Simulation summary

r²SCAN+rVV10 gives BiNNiO (space group P4/nmm) (remark: doubtful: it includes the strain energy of another functional's geometry) a ΔH$_f$ of -0.3 eV/atom.
LDA gives GeNiSi (space group Pnma) (remark: doubtful: it includes the strain energy of another functional's geometry) a ΔH$_f$ of -0.2 eV/atom.